Simulation summary

With PBEsol, we obtain for a neutral Co-on-Ti antisite defect in TiCo4Cu [F-43m] (24 atoms per supercell, pure elements as reference) (remark: doubtful) an E_form of 2.59 eV.
Calculations on the (100) face of YRh3P [I4mm] (film 7.9 angstroms in thickness) with vdW-DF-C09 yield a workfunction of 4.00 eV.